We ran r2SCAN+rVV10 on Sr(SH)2 [P-3m1, no. 164] and found that its m_e* in the ab plane is 0.61 m_0 and its c-axis electron effective mass is 0.66 m_0. When Na3Np2NbN6 [P-1] is calculated with r2SCAN, the conduction-band effective mass at 13° to the b direction is 4.7 m_0, the effective mass of electrons at an angle of 21° to [101] is 12 m_0 and the effective mass of electrons at an angle of 14° to [10−1] is 24 m_0. When Tl3ThF7 [Cmcm, no. 63] is calculated with r2SCAN, the c-axis electron effective mass is 0.26 m_0, the electron effective mass m_e* along the b direction is 1.0 m_0 and the electron effective mass along a is 2.1 m_0. We ran r2SCAN on SrZnNpO5 [C2/c, no. 15] and found that its electron mass 3° off the c-axis is 1.9 m_0, its electron effective mass m_e* along the b direction is 13 m_0 and its electron effective mass m* along a direction tilted 3° from the reciprocal axis a* is 15 m_0. When SbF5 [C2/c, no. 15] is calculated with r2SCAN+rVV10, the c-axis electron effective mass is 0.73 m_0, the effective electron mass along a* is 0.90 m_0 and the electron effective mass m_e* along the b direction is 0.92 m_0. We ran r2SCAN on FrMgGaF6 [Imma, no. 74] and found that its electron effective mass m_e* along the b direction is 0.48 m_0, its electron effective mass along a is 0.49 m_0 and its c-axis electron effective mass is 0.50 m_0. When Li3ScRh2O6 [C2/m, no. 12] is calculated with r2SCAN, the electron effective mass m_e* along the b direction is 1.3 m_0, the electron effective mass perpendicular to the ab plane is 1.8 m_0 and the electron effective mass along a is 3.6 m_0. We ran r2SCAN+rVV10 on C6H6N2O4S [P21, no. 4] and found that its electron effective mass m_e* along the b direction is 7.5 m_0, its electron effective mass at 12° from c* is 10 m_0 and its electron effective mass along a direction 12° from [100] is 15 m_0. We ran r2SCAN on Na2CaPbF8 [Pmmm, no. 47] and found that its electron effective mass along a is 0.93 m_0, its electron effective mass m_e* along the b direction is 1.2 m_0 and its c-axis electron effective mass is 1.6 m_0. We ran r2SCAN on Na3RuH7 [P42/mnm, no. 136] and found that its m_e* in the ab plane is 0.60 m_0 and its c-axis electron effective mass is 2.5 m_0. We ran r2SCAN on AmCm3V4O16 [C222, no. 21] and found that its electron effective mass along a is 22 m_0. We ran r2SCAN+rVV10 on CsKHfS3 [C2/c, no. 15] and found that its effective mass of electrons at an angle of 9° to [10−1] is 1.1 m_0, its effective mass of electrons at an angle of 5° to [101] is 2.3 m_0 and its electron effective mass m_e* along the b direction is 3.1 m_0. When LiCu2UCl8 [P-1, no. 2] is calculated with r2SCAN+U, the electron effective mass at 19° from c* is 4.4 m_0, the effective mass of electrons at an angle of 13° to [110] is 6.9 m_0 and the effective mass of electrons at an angle of 17° to [1−10] is 14 m_0. We ran r2SCAN on Na2CuBe2O4 [C2/m, no. 12] and found that its electron effective mass along a direction 2° from [100] is 17 m_0 and its electron effective mass m_e* along the b direction is 20 m_0. When Y2AgAuO4 [P-6m2] is calculated with r2SCAN, the m_e* in the ab plane is 1.3 m_0 and the c-axis electron effective mass is 0.56 m_0. We ran r2SCAN on Rb2ThRe2N6 [C2/m, no. 12] and found that its electron effective mass m_e* along the b direction is 0.59 m_0, its electron mass 4° off the c-axis is 0.67 m_0 and its electron effective mass m* along a direction tilted 4° from the reciprocal axis a* is 2.6 m_0. We ran r2SCAN+U on CaFeSi2O6 [C2/c, no. 15] and found that its c-axis electron effective mass is 5.5 m_0, its electron effective mass m_e* along the b direction is 13 m_0 and its effective electron mass along a* is 15 m_0. We ran r2SCAN on SrThN2 [P63/mmc, no. 194] and found that its m_e* in the ab plane is 0.64 m_0 and its c-axis electron effective mass is 0.42 m_0. When PdGaF5 [Immm, no. 71] is calculated with r2SCAN, the electron effective mass along a is 2.5 m_0. When NaBiGeS3 [P21/m, no. 11] is calculated with r2SCAN+rVV10, the electron effective mass m_e* along the b direction is 0.19 m_0, the effective mass of electrons at an angle of 4° to [101] is 0.72 m_0 and the effective mass of electrons at an angle of 22° to [10−1] is 2.0 m_0. When LiYO2 [Pnma] is calculated with r2SCAN, the electron effective mass m_e* along the b direction is 0.59 m_0, the c-axis electron effective mass is 1.3 m_0 and the electron effective mass along a is 3.0 m_0. When GeTe [Pmmn, no. 59] is calculated with r2SCAN+rVV10, the electron effective mass m_e* along the b direction is 0.039 m_0, the electron effective mass along a is 0.12 m_0 and the c-axis electron effective mass is 0.48 m_0. When NaPbMgCl6 [P-31c, no. 163] is calculated with r2SCAN+rVV10, the m_e* in the ab plane is 1.8 m_0 and the c-axis electron effective mass is 6.5 m_0. We ran r2SCAN+rVV10 on C2HAgN4O2 [P21/c, no. 14] and found that its electron effective mass along a is 4.8 m_0, its electron effective mass m_e* along the b direction is 5.8 m_0 and its electron effective mass perpendicular to the ab plane is 32 m_0.